Task: estimate the transition-state theory on optB88-vdW//r2SCAN+rVV10 (no better than guessing on published processes) result for the initial uptake of bis(cyclopentadienyl)dihydridomolybdenum with no inhibitor on Mo(110) (clean) vs. a-TiO2 (4.1 OH nm⁻²) (10 Pa precursor partial pressure) (remark: r2SCAN+rVV10 missed its lab check on sticking probabilities; first steps on ideal surfaces, not a film's selectivity; one patch of a glass that a learned potential made; the limits are for a further step that takes 1 s or no time; this approach missed its lab check on selectivity; uptake on Mo(110) may be too high).
Answer: lower limit of log10 of the uptake rate on Mo(110) over that on TiO2 (150 °C) 0.0, lower limit of log10 of the uptake rate on Mo(110) over that on TiO2 (250 °C) 0.0, upper limit of log10 of the uptake rate on Mo(110) over that on TiO2 (150 °C) 1.4 and upper limit of log10 of the uptake rate on Mo(110) over that on TiO2 (250 °C) 1.8